First-principles data

crystal  symmetry  case  theory  calculated smallest valence-to-conduction band gap at the same k-point [eV]
Si2CSn  Fmm2  (100) surface, 12.8 Å film  HSE06  1.292
BeHgS2(11-20) slab  R3m  7.5 Å film  LDA  1.606
Na5BrI4(001) slab  I4/mmm  15.8 Å film  HSE06  4.753
KHBr2(11-20) slab  P6_3/mmc  5.1 Å film  HSEsol  5.908
ZnCN2(110) slab  I-42d  15.5 Å film  PBEsol  3.438
KAg3Te2  C2/m  (110) surface, 8.6 Å film  PBEsol+D3  0.932
CsCaSbCl6  P312  -  HSE06  4.446
Ga6PAs5(100) slab  C2  17.9 Å film  HSE12  1.759
Cd4HgS3Se2  Imm2  -  LDA  0.351
RbSb2  C2/m  -  HISS  1.431
Mg2Pb3S3Se2(11-20) slab  R-3m  4.0 Å film  PBEsol  2.430
Ag2CdGeSe2Te2  Fmm2  (110) surface, 6.1 Å film  HSE06  1.781